First-principles data

Calculations on AuCuIn2 (P-6m2) with BEEF-vdW yield a ΔH_f of 0.04 eV/atom.

Calculations on IrRu (I41/amd) with PET-OMat-S (machine-learned potential) yield a ΔH_f of -0.02 eV/atom.

Calculations on triclinic C₁₂H₄P₂Se₂ (P1̄, #2) with rVV10 yield a ΔH_f of 0.33 eV/atom.

With HSE, we obtain for Cs2CaCd2S4 (C2/m) a ΔH_f of -1.30 eV/atom.

Calculations on trigonal Pb₂SiSn₃ (P3m1, #156) with MS-PBEl (remark: doubtful: it includes the strain energy of another functional's geometry) yield a ΔH_f of 0.22 eV/atom.

With LDA, we obtain for trigonal HfS₂Se₄Ta₂ (P3m1, #156) (remark: doubtful: it includes the strain energy of another functional's geometry) a ΔH_f of -1.04 eV/atom.

Calculations on V4CrFe3 (P4/mmm) with WC (remark: doubtful: it includes the strain energy of another functional's geometry) yield a ΔH_f of -0.17 eV/atom.

Calculations on rhombohedral AlInSe₃ (R3m, #160) with r2SCAN+D3(BJ) yield a ΔH_f of -0.79 eV/atom.

Calculations on W4C3 (R-3m) with OFR2 yield a ΔH_f of 0.15 eV/atom.

Calculations on monoclinic Bi₄Se₃ (C2/m, #12) with r²SCAN yield a ΔH_f of -0.29 eV/atom.

Calculations on rhombohedral Ge₂Sb₂Sr (R3̄m, #166) with GGA-PBEsol yield a ΔH_f of -0.31 eV/atom.

With LDA, we obtain for monoclinic RhSi (C2/m, #12) (remark: doubtful: it includes the strain energy of another functional's geometry) a ΔH_f of -0.81 eV/atom. When RhSi (P213) is measured, the formation enthalpy is -122.17 kJ/mol.

With r²SCAN, we obtain for hexagonal CeNiSi (P6₃/mmc, #194) a ΔH_f of -0.75 eV/atom.

Calculations on orthorhombic Ge₃N₂Sc₈Sn (Amm2, #38) with GGA-PBEsol yield a ΔH_f of -1.16 eV/atom.

With HSE, we obtain for rhombohedral BiLuO₂ (R3̄m, #166) (remark: doubtful: it includes the strain energy of another functional's geometry) a ΔH_f of -2.45 eV/atom.

Calculations on tetragonal Fe₂Si₂Th (I4/mmm, #139) with r2SCAN+rVV10 (remark: doubtful: it includes the strain energy of another functional's geometry) yield a ΔH_f of -0.54 eV/atom.

Calculations on PbSn2ZnSe4 (Pmm2) with GGA-PBEsol yield a ΔH_f of -0.40 eV/atom.

With GGA-PBEsol, we obtain for triclinic GaInSe₃TeZn (P1, #1) (P1 order with 50% unlike pairs) a ΔH_f of -0.51 eV/atom.

With HSE, we obtain for triclinic AlGaMgSSe₂Te (P1, #1) (P1 order with 50% unlike pairs) a ΔH_f of -0.95 eV/atom.

Calculations on tetragonal GeS₄Sc₅ (I4/m, #87) with SevenNet-l3i5 (machine-learned potential) yield a ΔH_f of -1.73 eV/atom.

With SevenNet-l3i5 (machine-learned potential), we obtain for hexagonal Fe₆GaGe (P6̄m2, #187) a ΔH_f of -0.17 eV/atom.

Calculations on rhombohedral HfI₂Se (R3m, #160) with vdW-DF2 yield a ΔH_f of -0.70 eV/atom.

With TM, we obtain for tetragonal Ag₄HfSc₃ (I4/mmm, #139) (I4/mmm order with 42% unlike pairs) (remark: doubtful: it includes the strain energy of another functional's geometry) a ΔH_f of -0.12 eV/atom.

With GGA-PBEsol, we obtain for monoclinic AgGaMg₂SeTe₃ (Cc, #9) a ΔH_f of -0.56 eV/atom.

Calculations on tetragonal Au₃Te₄V (P4̄2m, #111) with optB88-vdW (remark: doubtful: it includes the strain energy of another functional's geometry) yield a ΔH_f of -0.01 eV/atom.

With WC, we obtain for tetragonal AlBiO₆Pb₂ (I4/m, #87) (remark: doubtful: it includes the strain energy of another functional's geometry) a ΔH_f of -1.44 eV/atom.

Calculations on orthorhombic CCr₂ (Pnnm, #58) with r²SCAN yield a ΔH_f of 0.07 eV/atom.

Calculations on rhombohedral Mo₃Se₈Zr (R3̄m, #166) with HSE (remark: doubtful: it includes the strain energy of another functional's geometry) yield a ΔH_f of -0.64 eV/atom.

With r2SCAN+D4, we obtain for triclinic C₄H₈N₁₀S₈ (P1̄, #2) a ΔH_f of 0.17 eV/atom.

With TM, we obtain for cubic AuPbPdZr (F4̄3m, #216) a ΔH_f of -0.36 eV/atom.

Calculations on monoclinic In₃O₆Sn₂Ti (C2/m, #12) (C2/m order with 56% unlike pairs) with r²SCAN yield a ΔH_f of -1.55 eV/atom.

Calculations on ScHOSe (Cmc21) with MACE-MPA-0+D3(BJ) (machine-learned potential) yield a ΔH_f of -1.90 eV/atom.